Computed values

formula  space group  system  functional  theoretical Eg^dir [eV]  experimental value
(1 1 0) beta-cristobalite-type GeO2 surface  No. 122  slab thickness = 7.2 Å  PBE0@PBE  5.035  bulk GeO2 (rutile, P42/mnm): band gap = 4.68 eV